{"formula": "lanthanum bismuth scandium oxide (LaBi2ScO6)", "sg": "P21", "xc": "r2SCAN+rVV10", "V/N [Å³ per atom]": 15}
{"formula": "manganese iron germanide (Mn2FeGe)", "sg": "I-4m2", "xc": "r2SCAN meta-GGA", "total magnetic moment per atom [μB/atom]": 0.4}
{"formula": "cobalt scandium vanadium nitride (CoSc2VN4)", "sg": "P-1", "xc": "r2SCAN meta-GGA", "calculated E_g^dir [eV]": 0.72}
{"formula": "potassium gallium selenide (KGaSe2)", "sg": "I-4m2", "xc": "r2SCAN+rVV10", "formation energy from the elements [eV per atom]": -1.1}
{"formula": "barium nickel iridium oxide (Ba2NiIrO6)", "sg": "R-3m", "case": "(01-12) surface", "xc": "r2SCAN meta-GGA", "E_surf [J/m2]": 0.9}
{"formula": "nickel vanadium oxide (Ni3VO5)", "sg": "P-1", "xc": "r2SCAN+U", "maximum local moment m_max [μB]": 1.68, "volume magnetization μ_0M [T]": 0.13, "lowest energy among non-FM spin configurations, referenced to FM [meV per magnetic atom]": -52}
{"formula": "vanadium tungsten silicide (VWSi2)", "sg": "P21/m", "xc": "r2SCAN meta-GGA", "mass per unit volume [g/cm^3]": 8.83, "decomposition energy (negative if stable) [meV atom⁻¹]": 182, "cohesive energy per atom [eV per atom]": 5.74, "electronic DOS g(E_F) [per eV per atom]": 0.24}
{"formula": "Pr2B4O8ICl", "sg": "P-1", "xc": "HSE06 hybrid DFT", "remark": "4f levels left out", "calculated energy band gap [eV]": 3.8}
{"formula": "strontium iridium oxide (SrIrO4)", "sg": "P-1", "xc": "r2SCAN meta-GGA", "total magnetic moment per atom [μB/atom]": 0.0}
{"formula": "chromium selenide (Cr3Se4)", "sg": "R-3", "xc": "r2SCAN meta-GGA", "calculated energy band gap [eV]": 0.7}
{"formula": "zinc manganese vanadium nitride (Zn3MnVN4)", "sg": "P21", "xc": "r2SCAN meta-GGA", "remark": "the magnetic order is undecided", "maximum local moment m_max [μB]": 3.43, "volume magnetization μ_0M [T]": 0.43, "magnitude of the spin polarisation P at the Fermi energy [%]": 79, "lowest energy among non-FM spin configurations, referenced to FM [meV per magnetic atom]": 0.0}
{"formula": "MgAlSiN3", "sg": "Cc", "xc": "HSE06 hybrid DFT", "total magnetic moment per atom [μB/atom]": 0.0}
{"formula": "zinc scandium niobium nitride (ZnScNb2N5)", "sg": "Cmcm", "xc": "r2SCAN meta-GGA", "total magnetic moment per atom [μB/atom]": 0.0}
{"formula": "KNO", "sg": "Imm2", "xc": "r2SCAN+rVV10", "V/N [Å³ per atom]": 19}
{"formula": "IrPtSnSiSb", "sg": "P-3m1", "xc": "r2SCAN+rVV10", "V/N [Å³ per atom]": 20}
{"formula": "manganese disulfide (MnS2)", "sg": "R-3m", "xc": "r2SCAN+rVV10", "magnetization allowing for noncollinear spins [T]": 0.00, "resultant moment per magnetic site with spin orientations relaxed [μB]": 0.00}
{"formula": "SrCaAlNbO6", "sg": "R3", "xc": "HSE06 hybrid DFT", "calculated energy band gap [eV]": 4.8}
{"formula": "LiGeTe2", "sg": "P2/m", "xc": "r2SCAN+rVV10", "formation energy from the elements [eV per atom]": -0.5}
{"formula": "GeTeSe", "sg": "P21/c", "xc": "r2SCAN+rVV10", "mass per unit volume [g/cm^3]": 5.00, "decomposition energy (negative if stable) [meV atom⁻¹]": 27, "cohesive energy per atom [eV per atom]": 3.24, "lab value": "GeTeSe (α): density 5.6 g/cm³"}
{"formula": "ThScZrP2ON", "sg": "R3m", "xc": "r2SCAN meta-GGA", "formation energy from the elements [eV per atom]": -2.1}
{"formula": "PaIr3B2", "sg": "P6/mmm", "xc": "DFT (PBEsol)", "V/N [Å³ per atom]": 13}
{"formula": "cobalt gallium boride (CoGaB)", "sg": "P2/c", "xc": "r2SCAN meta-GGA", "V/N [Å³ per atom]": 11}
{"formula": "TaSe", "sg": "P1", "xc": "r2SCAN+rVV10", "remark": "the magnetic order is undecided", "maximum local moment m_max [μB]": 0.36, "volume magnetization μ_0M [T]": 0.01, "magnitude of the spin polarisation P at the Fermi energy [%]": 2, "lowest energy among non-FM spin configurations, referenced to FM [meV per magnetic atom]": -1}
{"formula": "CsRb3CaCr3Br6Cl6", "sg": "R-3", "xc": "the RPA on the spins' coupling (on r2SCAN+U's orbitals)", "FM stabilisation energy in the random-phase approximation (RPA) [meV per magnetic atom]": 26, "single-anion-mediated magnetic coupling from the RPA [meV]": 19.3}
{"formula": "gallium vanadium sulfide (Ga2V2S5)", "sg": "P-3m1", "xc": "r2SCAN meta-GGA", "maximum local moment m_max [μB]": 2.30, "volume magnetization μ_0M [T]": 0.00, "lowest energy among non-FM spin configurations, referenced to FM [meV per magnetic atom]": -128}
{"formula": "copper iron chloride (CuFe2Cl6)", "sg": "Cc", "xc": "r2SCAN+U+rVV10", "maximum local moment m_max [μB]": 3.54, "volume magnetization μ_0M [T]": 0.00, "lowest energy among non-FM spin configurations, referenced to FM [meV per magnetic atom]": -14}
{"formula": "Mg4Co8Si16O39ClF9", "sg": "P1", "xc": "r2SCAN+U+rVV10", "G-modulus [GPa]": 24, "modulus of elasticity [GPa]": 59}
{"formula": "Cs-Ba-In-Sn compound Cs3BaInSn3", "sg": "C2/c", "xc": "r2SCAN meta-GGA", "total magnetic moment per atom [μB/atom]": 0.0}
{"formula": "nickel cobalt telluride (NiCoTe3)", "sg": "Cmc21", "xc": "r2SCAN+rVV10", "mass per unit volume [g/cm^3]": 8.15, "decomposition energy (negative if stable) [meV atom⁻¹]": 28, "cohesive energy per atom [eV per atom]": 3.67, "electronic DOS g(E_F) [per eV per atom]": 0.41}
{"formula": "Cd3BeTe4", "sg": "Pmn21", "xc": "HSE06 hybrid DFT", "calculated energy band gap [eV]": 2.0}
{"formula": "potassium iron oxide (K5Fe7O13)", "sg": "F23", "xc": "r2SCAN+U", "maximum local moment m_max [μB]": 3.69, "volume magnetization μ_0M [T]": 0.13, "lowest energy among non-FM spin configurations, referenced to FM [meV per magnetic atom]": -257}
{"formula": "HfRuTaO7", "sg": "P21/c", "xc": "r2SCAN+rVV10", "V/N [Å³ per atom]": 11}